{"formula": "alpha-Al2O3", "sg": "R-3c", "case": "In on Al's site, charge -1, spin 1/2, about C3 symmetry, nucleus: Al with 6 O at 1.85 to 1.99 Å, 4.84 Å from the atom with the most spin, mean of 3 alike", "xc": "hybrid DFT (HSE06)", "remark": "this charge is never the stable one; the isotropic part lacks core polarization", "principal ²⁷Al hyperfine value (smallest in size) [MHz]": 11.2, "principal ²⁷Al hyperfine value (middle in size) [MHz]": 11.3, "principal ²⁷Al hyperfine value (largest in size) [MHz]": 12.3}